{"formula": "Zn2In2GaGe", "sg": "P1", "case": "-1.6% equibiaxial strain in (001)", "xc": "DFT (PBEsol)", "atomic volume [Å³/atom]": 19.1}